La2ScNiPt2C4 (space group Pmm2)
functional: r2SCAN meta-GGA
magnetic moment per atom: 0.00 Bohr magnetons per atom

YMoO3 (space group R3c)
functional: r2SCAN+U
bulk modulus: 165 GPa

Cu(OH)Br (space group I4/mmm)
functional: r2SCAN+rVV10
remark: the magnetic order is undecided
magnetic moment per atom: 0.20 Bohr magnetons per atom

Ba3CuRu2O9 (space group Cmcm)
functional: r2SCAN meta-GGA
remark: not an altermagnet
current spin polarization along the optimal direction: 0.00 %
largest altermagnetic splitting between spin-up and spin-down bands: 0.00 eV
average AM spin splitting: 0.000 eV

Hf2Mn4Ga3C3 (space group Cmcm)
functional: r2SCAN meta-GGA
bulk modulus: 121 GPa

Ba2SrY2Cu2PtO10 (space group C2/m)
functional: r2SCAN+U
G-modulus: 54 GPa
modulus of elasticity in tension: 140 GPa

ZnScInSe4 (space group C2/c)
functional: r2SCAN+rVV10
V/N: 25.2 Å³/atom

Tl5Si2 (space group I4/mmm)
functional: r2SCAN meta-GGA
ρ: 9.05 g/cc
decomposition energy ΔEd (compound minus competing phases): 261 meV atom⁻¹
atomization energy per atom: 2.56 eV/atom
density of states at the Fermi energy: 0.49 per eV per atom

copper magnesium tin sulfide (Cu2MgSnS4) (space group I-4), (123) surface plane
functional: r2SCAN+rVV10
remark: may be polar
surface energy σ: 0.73 J/m2

ferrosoferric oxide (Fe3O4) (space group R-3)
functional: HSE06 hybrid DFT
maximum magnetic moment on an individual atom: 3.74 μ_B
μ_0M_s: 0.00 T
energy change from FM to the most stable non-FM ordering: -233 meV per magnetic atom
experiment: Fe3O4 (Fd-3m): ordered moment = 3.82 μB (for Fe, A site, polarized neutron diffraction); Fe3O4 (magnetite, Fd-3m): saturation magnetisation = 0.6 T (saturation)

magnesium aluminum oxide (MgAl2O4) (space group C2/m)
functional: r2SCAN meta-GGA
bulk modulus: 129 GPa
experiment: MgAl2O4 (spinel, Fd-3m): bulk modulus = 196 GPa

TiNb3VTe2Se6 (space group P6_3/mmc)
functional: GGA-PBEsol
ΔHf: -0.86 eV/atom